First-principles data

GaMoSi (space group P3₂12) by PET-OMAD-S (machine-learned potential) -> frequency of the lowest Γ-point optical mode (negative values denote imaginary frequencies) 112.7 1/cm
Al₂CoCu (space group Pmn2₁) by PET-OMat-S (machine-learned potential) -> frequency of the lowest Γ-point optical mode (negative values denote imaginary frequencies) 96.50 1/cm
Ga4AlAs5 (space group R3m) by PET-OMat-S (machine-learned potential) -> frequency of the lowest Γ-point optical mode (negative values denote imaginary frequencies) 42.59 1/cm
AlGa₂Li₃O₆ (space group C2/m) by MACE-MPA-0 (machine-learned potential) -> frequency of the lowest Γ-point optical mode (negative values denote imaginary frequencies) 154.2 1/cm
NiCu2Al (space group R-3m) by EAM (force field) -> frequency of the lowest Γ-point optical mode (negative values denote imaginary frequencies) 67.76 1/cm
CaEu (space group P6̄m2) by DFT (PBE) -> frequency of the lowest Γ-point optical mode (negative values denote imaginary frequencies) 59.17 1/cm
SbScSe₂Te (space group R3m) by rev-vdW-DF2 -> frequency of the lowest Γ-point optical mode (negative values denote imaginary frequencies) 49.77 1/cm
HgRu₂Si (space group P4/mmm) by PET-OMat-S (machine-learned potential) -> frequency of the lowest Γ-point optical mode (negative values denote imaginary frequencies) 78.67 1/cm
N₅Sc₄Y (space group I4/m) by PET-MAD-S 1.6 (machine-learned potential) -> frequency of the lowest Γ-point optical mode (negative values denote imaginary frequencies) 205.6 1/cm
ordered AlP₀.₅As₀.₅ (space group R3m) by DFT (PBE) -> frequency of the lowest Γ-point optical mode (negative values denote imaginary frequencies) 90.15 1/cm, mean high-frequency relative permittivity 8.796, mean long-wavelength refractive index 2.966, birefringence n_∥ − n_⊥ relative to the optic axis 0.000
ClCsITl (space group P4mm) by DFT (PBE) -> frequency of the lowest Γ-point optical mode (negative values denote imaginary frequencies) 21.58 1/cm
AlCoRhTi (space group P4mm) by DFT (PBEsol) -> frequency of the lowest Γ-point optical mode (negative values denote imaginary frequencies) 163.7 1/cm